With r²SCAN on r²SCAN+rVV10 geometries, we obtain for a surface Mo atom (bonded to O and 10 Mo, and to F of the adsorbate; 1.1 Å below the adsorbate-free surface's top heavy atom) beside intact adsorbed BF3 on Mo(110) with half a monolayer of O adsorbed at three-fold hollows in a (2×1) pattern (adsorption density 0.89 nm⁻²) a ground-state Bader charge of Mo of 0.43 e and an atoms-in-molecules (AIM) charge on Mo with the core vacancy present and its charge counted of 0.00 e.
With rev-vdW-DF2, we obtain for HCOOH* on Ru(0001) with C5H5 preadsorbed at 1.9 nm⁻² (surface cell area 1.59 nm²) (remark: this method missed its lab check on clean surfaces; the clean surface's cell may differ in width) an adsorption energy difference from the bare surface (positive if weaker) of 0.10 eV.
Calculations on one CO2 molecule in OSG (SiCOH) with one methyl group per Si atom (modeled as Si22C22O33H66) (guest in the most stable position of one cell, its centre 1.25 Å from the nearest atom of the empty glass, nearest guest–host pair O–H at 2.53 Å) with rev-vdW-DF2 on r²SCAN+rVV10 geometries (remark: not checked against measurements; the glass is a bond-switching model) yield a dissolution energy (referenced to the free gas, negative if favorable) of -0.27 eV.
Calculations on a copper dopant on a magnesium site in periclase (magnesia) (charge-state-specific ground-state geometry) with r²SCAN (remark: the supercell may bias an open shell's anisotropy; not checked against measurements) yield a one third of the trace of the isotropic elastic dipole tensor, Tr(P)/3, in the +1 charge state with the Fermi energy at the valence-band edge (positive if the defect expands the lattice) of -1.0 eV.
Calculations on acid hydrolysis of the Si–F bond in Si(OH)3-F by aqueous H3O⁺ (3 additional explicit water molecules, 1 M etchant, associative mechanism) with PBE0-D3(BJ)/SMD//B3LYP-D4 (remark: this method missed its lab check; probably too high, as the hydronium must stay beside the bond) yield a ΔG‡(25 °C, largest rise from reactants or any earlier minimum) of 96.8 kJ mol⁻¹ and a log10 of the Eyring rate constant per bond (s⁻¹) at 25 °C and 1 M etchant of -4.2.
With LC-ωPBE-D3(BJ)/SMD//B3LYP-D4 with no outer waters, we obtain for the aqueous conversion of H3P2O7⁻ (singlet, protonated at phosphoryl O ×3) to H3P2O7⁻ (singlet, closed by a hydrogen bond from an acidic OH to another of its oxygens, protonated at phosphoryl O ×3) (ligand, in any protonation state: pyrophosphate) (remark: not checked against measurements) a Gibbs energy change under standard-state conditions at 25 °C of -12.9 kJ mol⁻¹.
With r²SCAN, we obtain for an O atom (bonded to 1 Ga and 3 Zn; 2.88 Å from the defect) at an O vacancy holding two H (charge 0; as two H on metals; the missing O was bonded to 2 In and 2 Zn; nearest metals Zn at 2.1 Å, In at 2.2 Å, Zn at 2.6 Å, In at 3.2 Å and Ga at 3.4 Å) in reduced-density amorphous InGaZnO4 (ρ = 5.24 g cm⁻³) (remark: not checked against measurements; a learned potential made the glass; includes a lasting rearrangement of the glass; with the core hole its sign may differ) an initial-state O 1s core-level binding energy shift relative to the O average in the defect-free film of 0.00 eV and an O 1s BE shift (initial state only, same atom, defective minus pristine) of -0.01 eV.
Calculations on Be/O co-substituted B1-AlN (Be on 2.08% of cation sites, O on 2.08% of anion sites) (stress-free, Al47BeN47O SQS supercell, one configuration) with HSE06 on r²SCAN+rVV10 geometries (remark: this method missed its lab check) yield a calculated energy band gap (counting any defect levels) of 6.1 eV.
With GGA-PBEsol, we obtain for the band of the rock of NH2 bonded to Hf and Si (mixed with the twist of NH2 bonded to Hf and Si; one mode per cell) at the reacting site after the step N-H* + Hf(OMe)4 → N-Hf(OMe)3* + MeOH on (0001) face of beta-Si3N4 carrying 6.0 NH2 sites and 6.0 NH sites per nm² (cell area 1.5 nm²) (remark: not checked against measurements; the product may have lower forms; less sure, as it couples to atoms that were held) an out-of-plane IR intensity per cell of 27 km/mol.
Calculations on a vacancy of Zr next to interstitial H in HfZrO4 (Pc) (an ordered alloy, in its lowest form at each charge) with HSE (remark: not checked against measurements) yield an algebraically smallest eigenvalue of Pij, the elastic dipole tensor, in the -3 charge state with EF at the valence-band edge (positive if the crystal expands) of 2.8 eV, a second-largest principal value of the elastic dipole tensor Pij at q = -3 with the Fermi level at the valence band edge (positive sign for expansion) of 12.1 eV and a maximum eigenvalue of the elastic dipole tensor Pij for q = -3 and EF = E_VBM (positive = expansive) of 14.6 eV.
Calculations on Ce-substituted Pca2₁ Hf0.5Zr0.5O2, 6.25% of cation sites ((111) film, in-plane biaxial strain -3%, a single quasi-random Hf15Zr15Ce2O64 configuration) with r²SCAN+rVV10 yield an average Born effective charge of Ce of 5.56 e, an average Born effective charge of Hf of 5.27 e, an average Born effective charge of Zr of 5.37 e and an average Born effective charge of O of -2.67 e.
With PBEsol on HSE06 geometries, we obtain for the model's 43 Si atoms bonded to four O in the amorphous SiO2 in a stack of amorphous SiO2 on β-Ga2O3(001) (remark: atoms' shifts narrowly missed their lab check; one small model of the interface; the frozen core made Si's shifts 12% too large in test molecules) a site-averaged Si 2p XPS binding energy shift from the mean peak position inside the amorphous SiO2 (initial-state approximation) of 0.02 eV, a lowest initial-state Si 2p BE shift with respect to the average line position inside the a-SiO2 of -0.53 eV and a highest initial-state contribution to the silicon 2p binding-energy shift relative to the mean line inside the a-SiO2 of 0.80 eV.
Calculations on a Si atom (in C3H9Si; bonded to 3 C, and to O of the surface) of the adsorbed product of the step O-H* + SiMe3(NMe2) → O-SiMe3* + HNMe2 on Si(100)-(2×1) slab with one OH at the same end of every dimer in a row and one H at the opposite end (adsorption density 0.85 nm⁻²) with PBEsol ΔSCF on r²SCAN+rVV10 geometries (remark: its lab check passed, but had no case like this; the product may have lower forms) yield a Si 2p3/2 core-electron binding energy (CEBE) from the adsorbate-free substrate's vacuum level on a scale anchored to one measured line of 105.30 eV and a Si 2p3/2 binding energy shift relative to the substrate peak of 1.59 eV.
With r²SCAN+rVV10, we obtain for Ta_6 cluster on the clean TiN(100) surface (lowest-energy flat-lying configuration) (remark: the program warned about an electronic state) a shortest Ta-Ta distance in the cluster of 2.53 angstrom, a shortest adsorbate–N(surface) distance of 2.01 angstrom, a cluster charge by Bader (QTAIM) partitioning of 1.08 e, a sum of the Hirshfeld spin moments of the cluster atoms of 2.8 μ_B and an E_adh, frozen free-cluster reference (positive = bound) of 18.91 eV.
With RPBE//rev-vdW-DF2, we obtain for the reaction CoCl* + H* → Co* + HCl* on Si-terminated CoSi2(111) precovered with 8.1 Cl per nm² (surface cell area 1.12 nm²) (remark: the layer rearranges into a higher form than its reference, and a lower one may exist; only an estimate, as no saddle converged) a coverage-induced shift of the transition-state energy from its clean-surface value, both relative to the gas phase of 3.03 eV.
Calculations on butanethiol adsorbed on dried amorphous SiO2, with strained, exposed Si and 1.4 free OH per nm² (1.45 nm² cell) with r²SCAN+rVV10 (remark: not checked against measurements; one patch of a glass that a learned potential made; the slab has a lower form) yield an energy of molecular adsorption, with negative values meaning bound of -1.21 eV.